Computed values

Crystal & Space group & System & Functional & Remark & Result \\
\hline
diamond cubic Si & Fd-3m & As on Si's site next to Zn on Si's site, charge +1, spin 1, about C3v symmetry, nucleus: Si with 4 Si at 2.33 to 2.36 Å, 3.86 Å from the atom with the most spin, mean of 3 alike & PBEsol on HSE06 geometries & the ground state is unsure; probably depends on the cell's size & spin-up minus spin-down electron count in the atom's Voronoi cell 0.015 electrons \\
HfSiO4 & I41/amd & vacancy of Hf, charge -3, spin 1/2, about Cs symmetry, nucleus: Hf with 8 O at 2.08 to 2.30 Å, 4.23 Å from the atom with the most spin & DD-PBE0 on HSE06 geometries & this charge is never the stable one & spin-up minus spin-down electron count in the atom's Voronoi cell 0.000 electrons \\
beta-Si₃N₄ & - & Ti(Si)-Vac(N) pair, charge 0, spin 1/2, on the N site with 3 Si at a mean 1.73 Å, about Cs symmetry, nucleus: Si with 3 N at 1.73 to 1.77 Å, 2.66 Å from the atom with the most spin & r²SCAN on HSE06 geometries & - & spin-up minus spin-down electron count in the atom's Voronoi cell 0.111 electrons \\
4H-SiC & - & Nᵢ-Oᵢ pair, 4H polytype, charge +2, spin 1/2, about Cs symmetry, nucleus: Si with 4 C at 1.86 to 1.97 Å, 2.81 Å from the atom with the most spin, mean of 2 alike & PBEsol on HSE06 geometries & - & spin-up minus spin-down electron count in the atom's Voronoi cell 0.038 electrons \\
monoclinic HfO₂ & P2₁/c & N(O)-N(O) pair, charge +1, spin 1/2, on the O site with 3 Hf at a mean 2.08 Å and the O site with 3 Hf at a mean 2.08 Å, about C1 symmetry, nucleus: Hf with 5 O at 2.09 to 2.17 Å and 2 N at 2.10 to 2.19 Å, 2.1 Å from the atom with the most spin & PBEsol on HSE06 geometries & - & spin-up minus spin-down electron count in the atom's Voronoi cell 0.005 electrons \\
zinc-blende SiGe & - & Vac(Ge) center, an ordered alloy, charge -1, spin 1/2, about Cs symmetry, nucleus: Si with 4 Ge at 2.40 to 2.43 Å, 4.14 Å from the atom with the most spin & hybrid DFT (HSE06) & a lower, rearranged state exists; the state is in doubt; the ground state is unsure & spin-up minus spin-down electron count in the atom's Voronoi cell 0.038 electrons; l = 0 projected spin population in the atom's PAW sphere 0.003 electrons; net p-electron spin within the atom's projector augmented-wave sphere 0.014 electrons; d-orbital spin population in the atom's PAW sphere 0.001 electrons \\
cubic diamond (C) & - & O(C) center, charge +1, spin 1/2, about C3v symmetry, nucleus: C with 4 C at 1.48 to 1.54 Å, 1.48 Å from the atom with the most spin, mean of 3 alike & r²SCAN on HSE06 geometries & - & spin-up minus spin-down electron count in the atom's Voronoi cell -0.007 electrons \\
α-quartz SiO2 & P3221 & C on O's site next to P on Si's site, charge 0, spin 1/2, about C1 symmetry, nucleus: P with 3 O at 1.57 to 1.58 Å and 1 C at 1.64 Å, part of the defect, 1.64 Å from the atom with the most spin & PBEsol on HSE06 geometries & - & spin-up minus spin-down electron count in the atom's Voronoi cell 0.060 electrons \\
InGaZnO₄ (indium gallium zinc oxide) & P2/m & Re(Ga) center, Ga and Zn ordered in rows, charge +3, spin 1/2, about Cs symmetry, nucleus: Re with 5 O at 1.79 to 2.08 Å, part of the defect and with the most spin & DD-PBE0 on HSE06 geometries & - & spin-up minus spin-down electron count in the atom's Voronoi cell 0.680 electrons \\